Computed values

* (100)-oriented monoclinic FeO5Cl surface in C2/c, No. 15: r²SCAN+U+rVV10 γ_surf 0.21 J/m²